According to PET-OMat-S (machine-learned potential), PrRhNiPbSb (No. 129) has a B$_{0}$ of 96 GPa.
At the MACE-MPA-0+D3(BJ) (machine-learned potential) level, SeOCl$_{2}$ (No. 11) (at 2 GPa) (remark: doubtful: it relaxed to a cell whose proportions differ from the given one's by over 8%) shows an average volume per atom of 22.2 A^3/atom.
At the PET-OMat-S (machine-learned potential) level, IrAgZnGa (No. 216) (remark: without LO-TO splitting) shows a highest optical phonon frequency at Γ of 165 1/cm.
According to r²SCAN, ZrTiNi$_{2}$Si$_{2}$ (No. 115) has a calculated band gap E$_{g}$ of 0.85 eV.
At the B3PW91 level, BaLa$_{2}$PbO$_{6}$ (No. 148) shows a strong-absorption edge at α = 10 × 10⁴ cm⁻¹ of 4.791 eV, a reflectance at 589 nm of 11.12 %, a real part of the complex refractive index at 589 nm of 2.001, an extinction coefficient at 589 nm of 0.000, a real part of the complex refractive index at 193 nm of 2.511 and an extinction coefficient at 193 nm of 0.208.
According to HSEsol, C$_{10}$H$_{8}$Cl$_{2}$CuI$_{2}$N$_{2}$ (No. 2) (remark: doubtful) has a m$_{h}$* (harmonic average over directions) of 1.549 mₑ.
At the GGA-PBEsol level, caesium metaarsenite (CsAsO$_{2}$) (No. 152) shows a wavenumber of the lowest-lying optical phonon at the Brillouin zone centre (negative if imaginary) of -78.15 1/cm, an average electronic part of the relative permittivity of 4.023, an orientationally averaged refractive index in the long-wavelength limit of 2.006 and a refractive index difference n$_{e}$ − n$_{o}$ of 0.087.
According to DFT-LDA, cadmium hexafluorozirconate (CdZrF$_{6}$) (No. 148) has a calculated band gap E$_{g}$ of 5.78 eV.
According to r2SCAN+D3(BJ), C$_{6}$H$_{6}$N$_{2}$O$_{4}$S (No. 9) (under +1.5% shear between [001] and [010]) has a strain energy E$_{s}$ of 0.024 meV atom⁻¹ and a tangential stress of 0.038 GPa.
At the DFT-LDA level, V$_{2}$WNb$_{2}$ (No. 166) (lattice parameters set to V$_{2}$WMn$_{2}$ values) shows a DOS within ~0.2 eV of E$_{F}$ of 0.937 states/eV per atom.
At the HSE level, Ni$_{3}$AuC (No. 221) shows a net spin moment of 0.20 μB/atom.
At the DFT-LDA level, CdOsBr$_{6}$ (No. 148) shows a DOS within ~0.2 eV of E$_{F}$ of 0.891 states/eV per atom.